Simulation summary

PBEsol+DMFT gives Co7SnAl4 (P-3m1) a largest lasting moment of a d shell in the paramagnet of 0.788 μB, a largest instantaneous moment of a d shell of 1.537 μB and a mass enhancement of the quasiparticles of 2.245. PBEsol+DMFT gives FeInO4 (I41md) a largest lasting moment of a d shell in the paramagnet of 2.911 μB and a largest instantaneous moment of a d shell of 3.176 μB. PBEsol+DMFT predicts that WRu (Pm-3m) has a largest lasting moment of a d shell in the paramagnet of 0.381 μB, a largest instantaneous moment of a d shell of 1.571 μB and a mass enhancement of the quasiparticles of 1.300. PBEsol+DMFT gives Zn6MnO8 (Fm-3m) a largest lasting moment of a d shell in the paramagnet of 2.987 μB and a largest instantaneous moment of a d shell of 3.178 μB. PBEsol+DMFT gives RuWO5 (Amm2) ((100)-plane biaxial strain: +0.75%) a largest lasting moment of a d shell in the paramagnet of 0.197 μB, a largest instantaneous moment of a d shell of 1.548 μB and a mass enhancement of the quasiparticles of 1.188. PBEsol+DMFT gives SrCrMoO6 (Cm) a largest lasting moment of a d shell in the paramagnet of 1.830 μB and a largest instantaneous moment of a d shell of 2.255 μB. PBEsol+DMFT gives Pt2PdSe6 (P-31m) a largest lasting moment of a d shell in the paramagnet of 0.055 μB, a largest instantaneous moment of a d shell of 0.944 μB and a mass enhancement of the quasiparticles of 1.030. PBEsol+DMFT predicts that CaPbCu4O6 (P21/m) has a largest lasting moment of a d shell in the paramagnet of 0.827 μB and a largest instantaneous moment of a d shell of 0.939 μB. PBEsol+DMFT predicts that HfZrTi2Ge8 (Pmm2) has a largest lasting moment of a d shell in the paramagnet of 0.087 μB, a largest instantaneous moment of a d shell of 1.630 μB and a mass enhancement of the quasiparticles of 1.069. PBEsol+DMFT gives TiMnTe4 (C2/m) ((100)-plane biaxial strain: +1.6%) a largest lasting moment of a d shell in the paramagnet of 3.463 μB and a largest instantaneous moment of a d shell of 3.637 μB. PBEsol+DMFT predicts that IrCu2Ni (I4/mmm) ((100)-plane biaxial strain: -1.6%) has a largest lasting moment of a d shell in the paramagnet of 0.271 μB, a largest instantaneous moment of a d shell of 1.026 μB and a mass enhancement of the quasiparticles of 1.328. PBEsol+DMFT predicts that Sr3NiO4 (R-3c) (cell parameters taken from Ba3NiO4) has a largest lasting moment of a d shell in the paramagnet of 1.896 μB and a largest instantaneous moment of a d shell of 1.935 μB. PBEsol+DMFT gives MnNi7 (Fm-3m) (at 16 GPa) a largest lasting moment of a d shell in the paramagnet of 3.344 μB and a largest instantaneous moment of a d shell of 3.541 μB. PBEsol+DMFT predicts that PdS2 (Pnnm) has a largest lasting moment of a d shell in the paramagnet of 0.112 μB, a largest instantaneous moment of a d shell of 0.908 μB and a mass enhancement of the quasiparticles of 1.148. PBEsol+DMFT gives Fe2C (I4/mcm) (at 8 GPa) a largest lasting moment of a d shell in the paramagnet of 0.724 μB, a largest instantaneous moment of a d shell of 1.888 μB and a mass enhancement of the quasiparticles of 2.007. PBEsol+DMFT predicts that Sc2Fe2CoAl (C2/m) ((100)-plane biaxial strain: -2%) has a largest lasting moment of a d shell in the paramagnet of 1.060 μB, a largest instantaneous moment of a d shell of 2.001 μB and a mass enhancement of the quasiparticles of 2.215. PBEsol+DMFT gives CsCuF3 (P4/mbm) a largest lasting moment of a d shell in the paramagnet of 0.965 μB and a largest instantaneous moment of a d shell of 0.987 μB. PBEsol+DMFT gives GdRu2Si2 (I4/mmm) a largest lasting moment of a d shell in the paramagnet of 0.045 μB, a largest instantaneous moment of a d shell of 1.426 μB and a mass enhancement of the quasiparticles of 1.073. PBEsol+DMFT gives CrAl (Fd-3m) (+3% biaxial strain in (110), no Poisson relaxation) a largest lasting moment of a d shell in the paramagnet of 0.222 μB, a largest instantaneous moment of a d shell of 2.049 μB and a mass enhancement of the quasiparticles of 1.353. PBEsol+DMFT predicts that ZrMnNi2 (Pmmm) (remark: not the ground state) has a largest lasting moment of a d shell in the paramagnet of 2.622 μB and a largest instantaneous moment of a d shell of 3.009 μB. PBEsol+DMFT predicts that Fe3CoN4 (P-43m) (+0.5% biaxial strain in the (001) plane) has a largest lasting moment of a d shell in the paramagnet of 0.282 μB, a largest instantaneous moment of a d shell of 1.843 μB and a mass enhancement of the quasiparticles of 1.416. PBEsol+DMFT predicts that NbSb (P213) has a largest lasting moment of a d shell in the paramagnet of 0.150 μB, a largest instantaneous moment of a d shell of 1.758 μB and a mass enhancement of the quasiparticles of 1.128. PBEsol+DMFT gives SrPd4O8 (R-3m) (-1.5% biaxial strain in the (0001) plane) a largest lasting moment of a d shell in the paramagnet of 1.523 μB and a largest instantaneous moment of a d shell of 1.643 μB. PBEsol+DMFT gives Ti2Fe2Ir4CoNi3Ga4 (Fmm2) a largest lasting moment of a d shell in the paramagnet of 2.350 μB and a largest instantaneous moment of a d shell of 2.613 μB. PBEsol+DMFT predicts that L12 TaCo3 (Pm-3m) (+3% uniaxial deformation along [111]) has a largest lasting moment of a d shell in the paramagnet of 0.235 μB, a largest instantaneous moment of a d shell of 1.447 μB and a mass enhancement of the quasiparticles of 1.513. PBEsol+DMFT gives LiScPdGe (P4/nmm) a largest lasting moment of a d shell in the paramagnet of 0.017 μB, a largest instantaneous moment of a d shell of 0.768 μB and a mass enhancement of the quasiparticles of 1.004. PBEsol+DMFT predicts that Co3Cu (Pmmn) has a largest lasting moment of a d shell in the paramagnet of 0.949 μB, a largest instantaneous moment of a d shell of 1.635 μB and a mass enhancement of the quasiparticles of 2.596. PBEsol+DMFT gives HfTi5Sn2O (Cm) a largest lasting moment of a d shell in the paramagnet of 0.296 μB, a largest instantaneous moment of a d shell of 1.672 μB and a mass enhancement of the quasiparticles of 1.320. PBEsol+DMFT gives FeNi2Co9N3 (P-3m1) a largest lasting moment of a d shell in the paramagnet of 2.891 μB and a largest instantaneous moment of a d shell of 3.013 μB. PBEsol+DMFT predicts that MoO2 (Pa-3) has a largest lasting moment of a d shell in the paramagnet of 1.518 μB, a largest instantaneous moment of a d shell of 2.102 μB and a mass enhancement of the quasiparticles of 3.892. PBEsol+DMFT predicts that SrCrFeP2 (I-4m2) has a largest lasting moment of a d shell in the paramagnet of 1.480 μB, a largest instantaneous moment of a d shell of 2.433 μB and a mass enhancement of the quasiparticles of 2.747. PBEsol+DMFT predicts that V5MoSi2 (P-4m2) has a largest lasting moment of a d shell in the paramagnet of 0.254 μB, a largest instantaneous moment of a d shell of 1.861 μB and a mass enhancement of the quasiparticles of 1.258.